Computed values

formula & space group & theory & formation energy [eV/atom] \\
\hline
Ta$_3$HfC$_2$ & C2/m, #12 & DFT (r2SCAN) & -0.72 \\
K$_2$CsHSe$_2$O$_8$ & Cm, #8 & DFT (r2SCAN) & -1.37 \\
PbSnIn$_2$Au$_8$Sb$_4$ & Cmmm, #65 & hybrid DFT (HSE06) & -0.03 \\
Pt3Ir2Al & Cmmm & MACE-MPA-0 (machine-learned potential) & -0.27 \\